Calculated properties

## Mo4ThRb4O16 (space group C2/c), Rb vacancy (V_Rb), site 8f at 0.23 0.25 0.65
r2SCAN with HSE06 band edges results
E(1−/0) - E_VBM: 1.41 eV
E_CBM - E(1−/0): 3.74 eV